DFT results

| Crystal | System | Theory | Wiberg bond order, Sn–carboxyl O (minimum) | Highest Sn–O(carboxyl) Wiberg bond order | Lowest Sn–H2O bond order (Wiberg) | Maximum Sn–OH₂ Wiberg bond index |
|---|---|---|---|---|---|---|
| [Sn(C$_2$HO$_4$)(H$_2$O)$_3$]⁺(aq) | roughly square pyramidal, singlet, ligand bound by 2 carboxyl O, protonated at carboxyl O; ligand, in any protonation state: oxalate | ωB97M-V/SMD//B3LYP-D4 with no outer waters | 0.26 | 0.33 | 0.24 | 0.26 |